Simulation summary

CdCo3V4O12 (space group Im-3, no. 204); PBEsol (remark: doubtful); ΔEf: -1.78 eV per atom
Hg2MgSeTe2 (space group P3m1, no. 156); r2SCAN; ΔEf: -0.55 eV per atom
NbAu7 (space group Fm-3m, no. 225); r2SCAN; ΔEf: 0.16 eV per atom
LaAlRu2O6 (space group R3, no. 146); r2SCAN; ΔEf: -2.18 eV per atom
Sr4ZnCdGe4O2S12 (space group P-4, no. 81); MACE-MPA-0 (machine-learned potential); ΔEf: -1.26 eV per atom
Sc2AsBi (space group P4/mmm); PBEsol; ΔEf: -0.97 eV per atom
Sr2AuZn3 (space group Imm2, no. 44); WC; ΔEf: -0.34 eV per atom
Sr2MgH6 (space group P-3m1, no. 164); SevenNet-0 (machine-learned potential); ΔEf: -0.47 eV per atom
V2Se3 (space group R-3c, no. 167); r2SCAN; ΔEf: -0.75 eV per atom
K2TiBr4I2 (space group C2/m); PET-OMat-S (machine-learned potential); ΔEf: -1.47 eV per atom
Cs2TiI3Cl3 (space group Fmm2); HSE06; ΔEf: -1.66 eV per atom
Cd3Ga3Si2SbO14 (space group P321, no. 150); SevenNet-0 (machine-learned potential); ΔEf: -1.88 eV per atom
Co4PtCu (space group P-6, no. 174); PET-OMat-S (machine-learned potential); ΔEf: 0.02 eV per atom
MnCoZn4 (space group Immm, no. 71); MACE-MPA-0 (machine-learned potential); ΔEf: 0.00 eV per atom
TiV2AlC2 (space group P6_3/mmc, no. 194); MS1; ΔEf: -0.66 eV per atom
Y2NiO4 (space group I4/mmm, no. 139); PBEsol; ΔEf: -2.63 eV per atom
Co2PdSi2 (space group P4/mbm, no. 127); PBEsol; ΔEf: -0.62 eV per atom
VRhCoIr (space group Pmmm); r2SCAN (remark: doubtful: it includes the strain energy of another functional's geometry); ΔEf: -0.31 eV per atom
Cu2IrAl3 (space group P4/mmm, no. 123); r2SCAN; ΔEf: -0.49 eV per atom
Pt6In (space group R-3, no. 148); WC (remark: doubtful: it includes the strain energy of another functional's geometry); ΔEf: -0.05 eV per atom
Sn2Sb2Te5 (space group P-3m1, no. 164); LDA (remark: doubtful: it includes the strain energy of another functional's geometry); ΔEf: -0.17 eV per atom
VPdAu6 (space group C2/m, no. 12); SevenNet-l3i5 (machine-learned potential); ΔEf: -0.03 eV per atom
Ti4V5 (space group I4/mmm, no. 139); PET-OMat-S (machine-learned potential); ΔEf: 0.07 eV per atom
In2HfSe3 (space group P2_1/m, no. 11); rev-vdW-DF2; ΔEf: -0.83 eV per atom